compound	symmetry	system	method	remark	result
CuHg2AlS4	I-4	(110) surface, ending in half a plane of CuHg over S, from the bulk band edges	r²SCAN	-	electron affinity (EA) 5.71 eV
MnRhGe	Ima2	(110) slab, top layer a half layer of Rh, then Mn	r²SCAN	-	surface energy γ 1.56 J m-2
Al2(CN2)3	R-3c	Al on N's site	r2SCAN with HSE06 band edges	further charges may be stable	number of unpaired electrons in the -2 charge state 0.00
BaPt5	P6/mmm	(10-11) slab, top layer a half layer of Pt, then Pt and Pt and, on the other side, top layer a half layer of Pt, then BaPt2	r²SCAN	-	surface energy γ̄ (mean of top and bottom surfaces) 1.62 J m-2; mean tensile surface stress averaged over in-plane directions 1.7 N/m
BaSi6ON8	Imm2	C_{O} defect	r2SCAN with HSE06 band edges	-	zero-phonon line energy E_ZPL for capture of an electron by the defect with charge 0 2.92 eV; lattice relaxation energy for electron capture by the 0 charge state 2.98 eV; average phonon energy for electron capture in charge state 0 27 meV; lower bound on the electron–phonon coupling strength (Huang–Rhys S) for electron capture at defect charge 0 108.9; classical electron capture barrier for charge state 0 0.00 eV
Mg6CrVO8	P4/mmm	(101) slab, top layer MgVO2, then Mg2O2 and, on the other side, top layer Mg2O2, then MgCrO2	r²SCAN	-	surface energy γ̄ (mean of top and bottom surfaces) 1.55 J m-2; mean tensile surface stress averaged over in-plane directions 2.5 N/m
InSiTe	R-3m	(0001) surface, ending in Te over In, from the bulk band edges	HSE06	-	electron affinity (EA) 4.11 eV
Sm2OS2	P21/c	(100) slab, top layer S, then Sm	r²SCAN	-	out-of-plane displacement of outer sulfur atoms (positive away from the slab centre) -0.05 Å
Y2CoRu3	R-3m	(0001) slab, top layer a half layer of Co, then Y	r²SCAN	-	work function 2.71 eV
chalcopyrite magnesium silicon phosphide	-	Si_{Mg} defect	DD-RSH-CAM	further charges may be stable	(+2/+1) charge transition level above the VBM 1.41 eV; (+2/+1) charge transition level below the CBM 0.77 eV; (+1/0) charge transition level above the VBM 1.73 eV; (+1/0) charge transition level below the CBM 0.45 eV
ErCo2Si2	I4/mmm	(101) surface, ending in Er over Co	r²SCAN	-	work function 2.73 eV
Ag2Al2TeS3	C2	V_{Ag} defect	r2SCAN with HSE06 band edges	further charges may be stable	FWHM at 300 K of the luminescence from electron capture by a centre of charge 0 0.29 eV
rutile tin dioxide	P42/mnm	Ga_{Sn}–V_{O} complex	PBE0	-	pair binding energy for (Ga_{Sn}–V_{O})^•• formed from Ga_{Sn}^× + V_{O}^•• (positive if bound) 0.91 eV; pair binding energy for (Ga_{Sn}–V_{O})^• formed from Ga_{Sn}′ + V_{O}^•• (positive if bound) 1.50 eV
GeTa2O6	Cc	Ti on Ta's site, site 4a at 0.16 0.25 0.37	r2SCAN with HSE06 band edges	-	number of unpaired electrons in the +1 charge state 0.00; number of unpaired electrons in the 0 charge state 1; number of unpaired electrons in the -1 charge state 0.00; number of unpaired electrons in the -2 charge state 1
LaRhSi	P213	(111) slab, top layer a half layer of La, then Si	r²SCAN	-	work function 3.81 eV
alpha-gallium arsenate	-	V_{O} defect, crystallographic site 6c, frac. coords. [0.1, 0.7, 0.79]	r2SCAN with HSE06 band edges	further charges may be stable	FWHM at 300 K of the luminescence from electron capture by a centre of charge +2 0.76 eV
SrAlNbO5	C2/c	(001) slab, top layer a half layer of SrAlO, then O	r²SCAN	-	filled surface-state position with respect to the VB maximum 0.32 eV; direction-averaged surface stress (tensile positive) 2.6 N/m
Ca2In9Ga	P4/mmm	(001) slab, top layer a half layer of InGa, then 2 In	r²SCAN	-	direction-averaged surface stress (tensile positive) 0.9 N/m
4H-silicon carbide	P63mc	Sr_{Si} defect, site at 0 0 0, multiplicity 2, Wyckoff letter a	r2SCAN with HSE06 band edges	further charges may be stable	zero-phonon line energy E_ZPL for capture of an electron by the defect with charge 0 1.69 eV; lattice relaxation energy for electron capture by the 0 charge state 0.32 eV; average phonon energy for electron capture in charge state 0 74 meV; lower bound on the electron–phonon coupling strength (Huang–Rhys S) for electron capture at defect charge 0 4.3; classical electron capture barrier for charge state 0 1.46 eV; emission peak energy for radiative electron capture in charge state 0 1.37 eV
Sr2InIrO6	P21/c	(010) slab, top layer O, then O	r²SCAN	-	surface energy γ 1.35 J m-2
HfTi2Pt4Sb4	I-42m	(101) slab, top layer a half layer of Sb, then Pt, from the bulk band edges	r²SCAN	-	ionization potential (IP) 4.89 eV
zinc metaborate	C2/c	(010) slab, top layer 2 O, then Zn and 2 B, from the bulk band edges	r²SCAN	-	ionization potential (IP) 8.21 eV
K2NiF4-type calcium orthogermanate	-	Al_{Ge} defect	r2SCAN with HSE06 band edges	further charges may be stable	FWHM at 300 K of the luminescence from electron capture by a centre of charge 0 0.68 eV
LaAlSi2	P-3m1	neutral V_{Al} defect, μ_Al at the Al-rich limit	r²SCAN	-	unrelaxed defect formation energy 1.54 eV
LaAl4	I4/mmm	neutral V_{La} defect, μ_La at the La-rich limit	r²SCAN	-	formation enthalpy 3.24 eV
YbHgSn	P63mc	neutral V_{Sn} defect, μ_Sn at the Sn-rich limit	r²SCAN	-	unrelaxed defect formation energy 1.77 eV; change in total magnetic moment 0.0 μ_B
Sr2(NO3)(OH)3	P-62m	Li_{i} defect, Δμ from equilibrium with the host's decomposition products	r2SCAN with HSE06 band edges	-	formation energy in the +1 charge state with the Fermi level at the valence band maximum -1.16 eV; formation energy in the 0 charge state with the Fermi level at the valence band maximum 1.65 eV
BaMo(PO4)2	P-1	(110) slab, top layer O, then O	r2SCAN+U	-	μ_loc (topmost Mo atoms) 1.10 μ_B
A15 Ta3Au	-	(211) slab, top layer Ta, then TaAu	r²SCAN	-	surface energy γ 2.42 J m-2
KSi2P3	C2/c	(11-1) slab, top layer Si, then 2 P and 2 P, from the bulk band edges	r²SCAN	-	electron affinity (EA) 3.82 eV
monoclinic ZrO2	P21/c	interstitial Zr, in the growth that favours it most	r2SCAN with HSE06 band edges	further charges may be stable	formation energy in the +4 charge state with the Fermi level at the valence band maximum -10.16 eV; formation energy in the +3 charge state with the Fermi level at the valence band maximum -7.35 eV; formation energy in the +2 charge state with the Fermi level at the valence band maximum -3.87 eV; formation energy in the +1 charge state with the Fermi level at the valence band maximum 0.06 eV; formation energy in the 0 charge state with the Fermi level at the valence band maximum 4.42 eV
CuNb13O33	C2/m	N on O's site, site 4i at 0.18 0 0.11, in the growth that favours it most	r2SCAN with HSE06 band edges	further charges may be stable; By its imaginary polar vibration the perfect crystal would distort at 0 K, and these numbers are for the undistorted form	formation energy in the -1 charge state with the Fermi level at the valence band maximum 4.48 eV